Calculated properties

Q: What does r²SCAN give for palladium impurity at the CSL Σ5 (310)[001] symmetric tilt boundary in fcc iridium (substitutional at the most compressed Ir site, one solute per 0.94 nm²) (remark: this method missed its lab check)?
A: The energy of the segregated solute minus that of the solute on a substitutional site in bulk Ir is 0.19 eV.